Crystal	Symmetry	Case	Functional	Remark	Result
excess Bi atom in non-crystalline La₂O₃	-	averaged over the lowest-energy site in each cell	HSE06 on r2SCAN geometries	not checked against measurements; a learned potential made the glass; this method may prefer other sites; charge or spin leaves the guest in some cells; a charge between them is left out, as it didn't stay on the guest	transition level above valence band (+5/+3) 0.98 eV
cyclo[CH(SiI₃)CHCHCHCH]* → (Cp)* + SiI₃* on the Ni/Si-terminated NiSi(010) surface (axes b < a < c)	-	-	RPBE//rev-vdW-DF2	-	activation barrier from the adsorbed reactant 1.13 eV; energy of the transition state relative to the gas-phase reactant 0.47 eV
non-crystalline Nb₂O₅	-	reaction Nb-O + HF → Nb-F + H-O of one molecule with one Nb-O bond, single typical site: bond length 1.9 Å, Nb under attack with 6 O neighbors, departing O with 3 Nb neighbors and angles to the bond of 106° and 131°	PBE0-D3(BJ) on r2SCAN+rVV10 geometries	barely checked against measurements; a learned potential made the glass; other bonds change too; probably about 0.2 eV too low, to judge by coupled cluster on molecules; the search is unsure in glasses with a metal; includes the molecule's move from another atom, where it may react more easily; the attacked bond doesn't fully break	activation barrier (from the molecule's lowest state beside the bond) 0.66 eV
the reaction WOF* → WF* + O* on Si-terminated tetragonal WSi2(112) precovered with 9.6 F per nm²	-	1.24 nm² cell	harmonic transition-state theory on optB88-vdW//rev-vdW-DF2	the same calculation in rev-vdW-DF2 missed its lab check on clean surfaces' barriers; the surface itself rearranges; the barrier may be too high, as the path starts above the reactants' lowest state; may include a further rebuilding of the surface	log10 of the backward rate constant in s⁻¹ (300 °C, per site at unit coverages) 0.8
reaction Co(EtCp)2(g) + 28/3 O3(g) → Co(s) + 14 CO2(g) + 9 H2(g)	-	-	ωB97M-V with measured sublimation enthalpies	this method missed its lab check	reaction enthalpy at 298 K -75.42 eV
non-crystalline In–Ga–Zn oxide with [In]:[Ga]:[Zn] = 2:1:2	-	Ga atom (bonded to 5 O at 1.85 to 2.17 Å), sample 5, generated by quenching, no defect introduced	LAK on r2SCAN geometries	such values missed their lab check; a learned potential made the glass	quadrupole coupling C_Q of ⁷¹Ga -17.8 MHz
clean (101̄0) surface of InN	-	reaction Ga(C2H5)3(g) → Ga(C2H5)2* + C2H5* (dissociative adsorption; Ga(C2H5)2 goes to the N atom and C2H5 to the In atom) at two bonded surface atoms (bare In and bare N), lateral cell area of 1.61 nm²	transition-state theory on HSE06-D3(BJ)//r2SCAN+rVV10	r2SCAN+rVV10 missed its lab check on barriers	log10 of the rate constant of crossing the barrier in s⁻¹ (from the adsorbed state, 400 °C) 12.0; log10 of the rate constant of crossing the barrier in s⁻¹ (from the adsorbed state, 550 °C) 12.2; log10 of the rate constant of crossing the barrier in s⁻¹ (from the adsorbed state, 700 °C) 12.2
Na_Zn at the 180° (213̄0) domain wall in wurtzite ZnO	-	IDB* structure, kink-kink separation 2.5 cells, kink-mediated wall motion using the existing kinks, defect charge state q = -1, areal density 1/(89 Å²) on the wall	r2SCAN+rVV10	-	shortest bond of Na (at its best place at the wall) 2.16 Å; Bader charge of Na (at its best place at the wall) 0.85 e; shortest bond of Na (in its preferred domain) 2.17 Å; Bader charge of Na (in its preferred domain) 0.85 e
the reaction MoH2(EtCp)2* → MoH2(cyclo[C(CH2CH2)CHCHCHCH])(EtCp)* + H* on Mo(110) precovered with 9.1 NH per nm²	-	1.75 nm² cell	harmonic transition-state theory on r2SCAN+rVV10//rev-vdW-DF2	the same calculation in rev-vdW-DF2 missed its lab check on clean surfaces' barriers; the layer has a lower arrangement that the search missed; the program warned about an electronic state; the layer rearranges into a higher form than its reference, and a lower one may exist; may be too fast, as any rise to the separated fragments isn't counted	log10 of the reaction probability per collision from the gas (300 °C, if the layer doesn't block it) 0.0
triclinic Ge₄SeS₃	P1̄	strontium substitutional on germanium (SrGe), chemically ordered alloy, 2i site, 3 S neighbors, mean bond length 2.44 Å	DD-RSH-CAM	-	only stable charge 0.00 e
the reaction N2H4* → 2 NH2* on Ir(211) precovered with 1.6 acac per nm²	-	1.82 nm² cell, acac: acetylacetonate	harmonic transition-state theory on r2SCAN+rVV10//rev-vdW-DF2	the same calculation in rev-vdW-DF2 missed its lab check on clean surfaces' barriers; the layer has a lower arrangement that the search missed; the layer rearranges into a higher form than its reference, and a lower one may exist; the search may have missed a lower arrangement of the layer	log10 of the backward rate constant in s⁻¹ (300 °C, per site at unit coverages) -10.9
reactant complex of the gas-phase protolysis Cu(dmap)2 + HCOOH → Cu(HCOO)(dmap) + Hdmap	-	doublet; Hdmap: 1-dimethylamino-2-propanol, dmap: 1-dimethylamino-2-propoxide	ωB97X-D3(BJ)	-	Cu-O distance (bond that the reaction breaks) 1.91 Å; Cu-O Mayer bond order (bond that the reaction breaks) 1.01; H-O distance (bond that the reaction breaks) 1.06 Å; H-O Mayer bond order (bond that the reaction breaks) 0.77; Cu-O distance (bond that the reaction forms) 3.90 Å; Cu-O Mayer bond order (bond that the reaction forms) 0.00
a Si dangling bond (backed by three O) near the interface of SiO2 on Si0.5Ge0.5(001) strained to Si	-	3.6 Å into the amorphous SiO2 from interface 2, total charge 0, reaction: Si-F + H2O → Si-OH + HF	r2SCAN+rVV10 + transition-state theory with a kT/h prefactor	one path at one site in one model; not checked against measurements	log10 of the zero-point-corrected forward rate per second (at 125 °C) -1.1; log10 of the zero-point-corrected forward rate per second (at 400 °C) 4.9
H₃O⁺-assisted hydrolysis of Ga(OH)₂(H₂O)–AsH₂ (a cluster mimicking GaAs) at the Ga–As bond in water	-	2 additional explicit water molecules, 1 M etchant, hydrolysis	ωB97M-V/SMD//B3LYP-D4	this method missed its lab check; includes the metal's uptake of water; the metal may hold too few waters	Gibbs energy of the intermediate relative to the separated reactants (with the bond whole and no new group other than water on the metal, 25 °C) 6.2 kJ/mol; Gibbs energy of the product complex relative to the separated reactants (25 °C) -9.6 kJ/mol
amorphous SiO₂ with 4.1 OH/nm²	-	gain peak (mostly the O-H stretch of hydrogen-bonded OH bonded to Si; the higher in wavenumber of 2 such) in the infrared difference spectrum (after less before, reacting groups only, field normal to the surface, 20 cm-1 line width) of the step O-H* + SiMe3(OMe) → O-SiMe2(OMe)* + CH4, A_cell = 1.5 nm²	r2SCAN+rVV10	not checked against measurements; one small patch, and a learned potential made the glass; the product may have lower forms	infrared intensity gained (per cell, as that of one line of the same height) 12 km/mol
diamond (carbon)	-	magnesium–silicon complex (MgC–SiC), charge +1, spin 1/2, about Cs symmetry, nucleus: Mg with 9 C at 1.82 to 2.12 Å and 1 Si at 2.23 Å, part of the defect, 1.85 Å from the atom with the most spin	HSE06	probably depends on the cell's size; the isotropic part lacks core polarization	isotropic ²⁵Mg hyperfine coupling a 1.03 MHz; axial ²⁵Mg hyperfine coupling b (A∥ = a + 2b) -2.04 MHz
alpha-Al2O3	R-3c	C on O's site next to Ga on Al's site, charge +3, C1 symmetry, local vibrational mode: the 2nd highest of 2, an asymmetric O-C-O stretch	r²SCAN	its lab check passed, but had no case like this	harmonic wavenumber 959 cm-1; harmonic wavenumber (¹³C in place of ¹²C at the defect's C) 939 cm-1; harmonic wavenumber (¹⁸O in place of ¹⁶O at an O 1.43 Å from the defect's C) 947 cm-1
amorphous In-Zn oxide (In:Zn = 1:5)	-	O atom (bonded to 1 In and 2 Zn; 3.77 Å from the defect) at interstitial H (charge +1; as a hydroxyl; nearest metals Zn at 2.4 Å, Zn at 2.5 Å, Zn at 2.5 Å, Zn at 2.6 Å and In at 2.7 Å)	r²SCAN	not checked against measurements; a learned potential made the glass; without the cell's charged background, about 0.2 eV higher per unit of positive charge; with the core hole its sign may differ	initial-state O 1s binding-energy shift (relative to its element's mean in the defect-free film) -0.22 eV; initial-state O 1s binding-energy shift (relative to the same atom without the defect) 0.03 eV
perovskite-phase SrHfO₃ with Zn occupying 1 of the Sr sites in 8 formula units	-	stress-free cell, Pm, pseudocubic setting a ≤ b ≤ c, monodomain state at 0 K, mechanically clamped	LDA	the same calculation in r2SCAN+rVV10 missed its lab check	mean static permittivity 25.1; static permittivity along a 25.1; static permittivity along b 25.3; static permittivity along c 24.9
COOH adsorbed on Ru(10-15) precovered with 0.6 cymene per nm²	-	1.69 nm² cell, cymene: p-cymene	rev-vdW-DF2	this method missed its lab check on clean surfaces; the search may have missed a lower arrangement of the layer; the clean surface's cell may differ in width	change in adsorption energy from the clean surface (positive if weaker) -0.05 eV
non-crystalline LaAlO₃	-	reaction La-O + H2 → La-H + H-O of one molecule with one La-O bond, site: one bond selected for low TS energy, length: 2.79 Å, attacked La neighbours: 6 O, leaving O neighbours: 4 La, angles to the bond at O: 87°, 127°, 130°	r2SCAN+rVV10	a learned potential made the glass	zero-point correction to the energy of the molecule beside the bond before it reacts (relative to the free gas and the empty glass) 0.11 eV
vacancy-compensated ZrO₂:Al (space group Pca21, 12.5 at.% Al on a cation basis, 3.12% of O sites empty, dopants filling neighboring cation planes ⊥ c in turn)	-	unstrained Zr₂₈Al₄O₆₂ supercell	HSE06	not checked against measurements; the polar phase is strongly distorted	mean optical permittivity 4.44
zinc-blende GaP	F-43m	Cu on Ga's site, charge -1, spin 1/2, about C1 symmetry, nucleus: P with 4 Ga at 2.36 to 2.38 Å, 5.89 Å from the atom with the most spin, mean of 2 alike	HSE06	the isotropic part lacks core polarization	isotropic ³¹P hyperfine coupling a 23.6 MHz; axial ³¹P hyperfine coupling b (A∥ = a + 2b) 10.1 MHz
amorphous Al2SiO5	-	one Kr atom, at one cell's bottleneck, in a ring of 4 Al, 2 Si and 6 O atoms, centred 1.37 Å from the nearest atom of the undisturbed glass, closest contact Kr to Al 2.60 Å, at the transition state	r2SCAN+rVV10	a learned potential made the glass; bonds of the glass change	Bader charge of Kr -0.04 e; largest displacement of an atom of the glass 1.40 Å; strain energy of the glass 2.85 eV